Formula	Case	Theory	Remark	Smallest of the three pseudocubic lattice parameters [Å]	Intermediate pseudocubic lattice parameter [Å]	Maximum pseudocubic lattice parameter [Å]
P21/c monoclinic HfO2 with 12.5% La and 6.25% Ti cation-site substitution and 3.12% compensating O-site vacancies	σ = 0, single SQS configuration, Hf26La4Ti2O62	DFT (r2SCAN)	not checked against measurements	5.163	5.205	5.349
tetragonal (P42/nmc) ZrO2 with Ba on 6.25% of the cation sites and W on 6.25% of the cation sites	stress-free, one quasi-random Zr28Ba2W2O64 cell	hybrid DFT (HSE06)	not checked against measurements; the tetragonal cell is distorted, and is tetragonal only on average	5.140	5.161	5.252
yttrium–cerium co-doped tetragonal Hf0.5Zr0.5O2 (P42/nmc), on 6.25% and 3.12% of cation sites respectively, with 1.56% of O sites vacant as compensation	σ = 0, single SQS configuration, Zr15Hf14Y2CeO63	DFT-PBEsol	-	5.088	5.104	5.154
aluminum–cerium co-doped tetragonal ZrO2 (P42/nmc), on 6.25% and 3.12% of cation sites respectively, with 1.56% of O sites vacant as compensation	σ = 0, single SQS configuration, Zr29Al2CeO63	DFT (LDA)	not checked against measurements	5.047	5.047	5.071
O-deficient, Ca-doped monoclinic ZrO2 (P21/c), 3.12% of cation sites holding Ca and 1.56% of O sites empty for charge neutrality	ε_xx = ε_yy = -1% referred to the polar phase's (001) plane, this phase's own lowest-energy orientation, one SQS realization, Zr31CaO63	DFT (r2SCAN)	not checked against measurements	5.025	5.235	5.369
monoclinic (P21/c) HfO2 with Nb on 3.12% of the cation sites and N on 1.56% of the anion sites	stress-free, one quasi-random Hf31NbO63N cell	r²SCAN+rVV10	not checked against measurements	5.087	5.178	5.264
Sc-doped tetragonal (P42/nmc) ZrO2 with Sc on 6.25% of cation sites and compensating vacancies on 1.56% of O sites	ε_xx = ε_yy = -3% referred to the polar phase's (111) plane, this phase's own lowest-energy orientation, one SQS realization, Zr30Sc2O63	DFT (r2SCAN)	not checked against measurements; the tetragonal cell is distorted, and is tetragonal only on average	5.126	5.133	5.282
monoclinic (P21/c) Hf0.5Zr0.5O2 with La on 3.12% of cation sites and F on 1.56% of anion sites	σ = 0, single SQS configuration, Zr16Hf15LaO63F	hybrid DFT (HSE06)	not checked against measurements	5.164	5.201	5.333
antipolar o-Hf0.5Zr0.5O2 (Pbca) containing 6.25% Al and 6.25% Ga on a cation basis plus compensating V_O on 3.12% of the O sublattice	σ = 0, single SQS configuration, Hf14Zr14Al2Ga2O62	DFT (LDA)	not checked against measurements	4.968	4.995	5.125
tetragonal (P42/nmc) ZrO2	clamped to the polar phase's (001) plane at -1% biaxial strain, in its own lowest orientation	DFT-PBEsol	not checked against measurements	5.000	5.085	5.204
In-doped tetragonal (P42/nmc) ZrO2 with In on 6.25% of cation sites and compensating vacancies on 1.56% of O sites	σ = 0, single SQS configuration, Zr30In2O63	DFT-PBEsol	not checked against measurements	5.075	5.077	5.176
antipolar orthorhombic (Pbca) ZrO2 with Sn on 12.5% of the cation sites	stress-free, one quasi-random Zr28Sn4O64 cell	DFT (LDA)	not checked against measurements	4.986	5.030	5.205
antipolar orthorhombic (Pbca) Hf0.5Zr0.5O2 with In on 12.5% of the cation sites and compensating vacancies on 3.12% of the O sites	stress-free, one quasi-random Hf14Zr14In4O62 cell	r²SCAN+rVV10	not checked against measurements	5.050	5.069	5.237
tetragonal (P42/nmc) HfO2 with Ti on 6.25% of the cation sites	stress-free, one quasi-random Hf30Ti2O64 cell	r²SCAN+rVV10	not checked against measurements	5.045	5.045	5.187
polar Pca2₁ phase of HfO2 with 3.12 cat.% Ca and compensating vacancies on 1.56% of O sites	ε_xx = ε_yy = +1% referred to the polar phase's (111) plane, this phase's own lowest-energy orientation, one SQS realization, Hf31CaO63	DFT-PBEsol	not checked against measurements	5.044	5.076	5.255
tetragonal (P42/nmc) HfO2 with C on 6.25% of the cation sites	stress-free, one quasi-random Hf30C2O64 cell	r²SCAN+rVV10	not checked against measurements; the tetragonal cell is distorted, and is tetragonal only on average	5.043	5.080	5.182
monoclinic (P21/c) Hf0.5Zr0.5O2 with Se on 3.12% of the anion sites	σ = 0, single SQS configuration, Hf16Zr16O62Se2	DFT (r2SCAN)	not checked against measurements	5.166	5.269	5.274
Pca2₁ HfO2	ε_xx = ε_yy = -3% referred to the polar phase's (101) plane, this phase's own lowest-energy orientation	DFT (r2SCAN)	not checked against measurements	4.879	5.054	5.246
tetragonal (P42/nmc) HfO2 with uncompensated O vacancies on 1.56% of the O sites	epitaxially constrained to the polar phase's -2% biaxially strained (001) plane, in its own most stable orientation, Hf32O63 cell	DFT-PBEsol	not checked against measurements	4.916	5.122	5.183
tetragonal (P42/nmc) HfO2 with Sn on 3.12% of the cation sites and uncompensated vacancies on 3.12% of the O sites	stress-free, one quasi-random Hf31SnO62 cell	DFT-PBEsol	not checked against measurements; the tetragonal cell is distorted, and is tetragonal only on average; the atoms moved further after the cell was relaxed, which leaves some stress	5.052	5.072	5.184
O-deficient, Ba-doped monoclinic ZrO2 (P21/c), 6.25% of cation sites holding Ba and 3.12% of O sites empty for charge neutrality	ε_xx = ε_yy = 0% referred to the polar phase's (001) plane, this phase's own lowest-energy orientation, one SQS realization, Zr30Ba2O62	DFT (LDA)	not checked against measurements	5.012	5.248	5.254
polar Pca2₁ phase of HfO2 with 3.12 cat.% Sr and compensating vacancies on 1.56% of O sites	ε_xx = ε_yy = +3% referred to the polar phase's (111) plane, this phase's own lowest-energy orientation, one SQS realization, Hf31SrO63	DFT (r2SCAN)	not checked against measurements	5.099	5.129	5.341
antipolar orthorhombic Pbca Hf0.5Zr0.5O2 with a titanium cation fraction of 25%	σ = 0, single SQS configuration, Hf12Zr12Ti8O64	r²SCAN+rVV10	not checked against measurements	4.930	5.001	5.172
monoclinic HfO2, space group P21/c, with Ti substituted on 3.12% of the cation sublattice	σ = 0, single SQS configuration, Hf31TiO64	DFT (LDA)	not checked against measurements	5.039	5.134	5.208
monoclinic (P21/c) ZrO2 with Y on 6.25% of the cation sites and Ta on 6.25% of the cation sites	clamped to the polar phase's (001) plane at 0% biaxial strain, in its own lowest orientation, one quasi-random Zr28Y2Ta2O64 cell	DFT-PBEsol	not checked against measurements	5.059	5.260	5.286
P42/nmc tetragonal ZrO2 containing 6.25% cerium on the metal sites	ε_xx = ε_yy = -2% referred to the polar phase's (001) plane, this phase's own lowest-energy orientation, one SQS realization, Zr30Ce2O64	DFT-PBEsol	not checked against measurements	4.976	5.129	5.168
antipolar orthorhombic (Pbca) ZrO2 with Gd on 6.25% of the cation sites and compensating vacancies on 1.56% of the O sites	clamped to the polar phase's (001) plane at +2% biaxial strain, in its own lowest orientation, one quasi-random Zr30Gd2O63 cell	DFT (r2SCAN)	not checked against measurements	4.991	5.201	5.398
antipolar o-Hf0.5Zr0.5O2 (Pbca) containing 12.5% Y and 6.25% Ce on a cation basis plus compensating V_O on 3.12% of the O sublattice	σ = 0, single SQS configuration, Hf13Zr13Y4Ce2O62	DFT (r2SCAN)	-	5.111	5.159	5.281
tetragonal (P42/nmc) Hf0.5Zr0.5O2 co-doped with 6.25 at.% Y and 6.25 at.% Ta (cation basis)	σ = 0, single SQS configuration, Hf14Zr14Y2Ta2O64	hybrid DFT (HSE06)	not checked against measurements; the tetragonal cell is distorted, and is tetragonal only on average	5.087	5.087	5.239
monoclinic (P21/c) HfO2 with Ba on 6.25% of the cation sites and compensating vacancies on 3.12% of the O sites	clamped to the polar phase's (001) plane at 0% biaxial strain, in its own lowest orientation, one quasi-random Hf30Ba2O62 cell	r²SCAN+rVV10	not checked against measurements	5.013	5.278	5.342
tetragonal (P42/nmc) Hf0.5Zr0.5O2 with V on 12.5% of the cation sites and compensating vacancies on 3.12% of the cation sites	stress-free, one quasi-random Zr14Hf13V4O64 cell	DFT (r2SCAN)	not checked against measurements; the tetragonal cell is distorted, and is tetragonal only on average	5.057	5.065	5.273
monoclinic (P21/c) ZrO2 with Y on 6.25% of the cation sites and Nb on 6.25% of the cation sites	clamped to the polar phase's (001) plane at -2% biaxial strain, in its own lowest orientation, one quasi-random Zr28Y2Nb2O64 cell	DFT-PBEsol	not checked against measurements	4.957	5.156	5.378